DFT results

## LuTaP2 [P63/mmc]
HSE06 results
elastic stiffness coefficient c33: 241.5 GPa
elastic stiffness coefficient c44: 113.1 GPa
VRH Poisson's ratio: 0.245
v_L (polycrystal): 5.219 km s⁻¹
transverse wave speed c_T in a polycrystalline solid: 3.034 km s⁻¹
Debye temperature from elastic constants: 383.1 K

## VAgZn2 [P4/mmm]
r2SCAN+D3(BJ)-ATM results
volume per atom: 14 Å3/atom

## monoclinic Cu2AgC3N3S3 [Cm, monoclinic]
HSE06 results
volume per atom: 20 Å3/atom

## rhombohedral GaAsO3 [R3m, rhombohedral]
DD-PBE0 results
computed band gap: 5.0 eV

## tetragonal ordered Ba0.5Sr0.5AgTeF [P4mm, tetragonal]
PET-MAD-S 1.6 (machine-learned potential) results
elastic stiffness coefficient c44: 25.44 GPa
VRH Poisson's ratio: 0.301
v_L (polycrystal): 3.509 km s⁻¹
transverse wave speed c_T in a polycrystalline solid: 1.873 km s⁻¹
Debye temperature from elastic constants: 216.1 K

## FeSi-type PtAl
GGA-PBEsol results
volume per atom: 14 Å3/atom

## monoclinic ordered In0.5Al1.5NAs [Cm, monoclinic]
r²SCAN results
volume per atom: 17 Å3/atom

## tetragonal HfZrMoGa [P4mm, tetragonal]
GGA-PBEsol results
bulk modulus B_0: 141 GPa

## orthorhombic ordered Si0.5Ge0.5 [Fmmm, orthorhombic], at 2 GPa
GGA-PBEsol results
volume per atom: 22 Å3/atom

## orthorhombic Pd2AuZn [Cmmm, orthorhombic]
vdW-DF3-opt1 results
volume per atom: 15 Å3/atom

## tetragonal CoPt8 [I4/mmm, tetragonal], +1.5% biaxial strain in the (001) plane, other dimensions held
HSE03 results
N(E) within ~0.2 eV of E_F: 0.677 states/eV per atom
DOS spin polarization near E_F: -4.49 %
largest local spin magnetic moment μ_spin: 2.542 μ_B
strain energy E_s: 10.30 meV per atom
average in-plane stress (tensile positive): 7.161 GPa

## rhombohedral ScInSb2S6 [R3m, rhombohedral]
rVV10 results
remark: doubtful
electron effective mass m*: 0.57 m_e

## beta-ZrSi, -1.2% uniaxial strain along [010]
HISS results
remark: without LO-TO splitting
highest-frequency Γ mode without LO–TO splitting: 416 cm⁻¹

## orthorhombic CsAgSiC [Ama2, orthorhombic]
GGA-PBEsol results
ΔH_f: 0.7 eV/atom

## InN, -0.8% uniaxial strain along [11-20]
AM05 results
remark: doubtful: the result may have an error that comes from the set-up or the analysis
minimum optical phonon frequency ω_min at the Γ point (imaginary modes negative): 82.09 cm⁻¹

## rhombohedral Cu2YBiO6 [R3, rhombohedral]
r²SCAN results
remark: doubtful
electron effective mass m*: 1.07 m_e